Simulation summary

orthorhombic BaPbZr2O6 (Amm2) / HSE06@PBE / calculated direct band gap: 5.282 eV
cubic RbHgF3 (Pm-3m), (001) plane strained biaxially by +3% / GW (G0W0 from LDA) / calculated direct band gap: 4.561 eV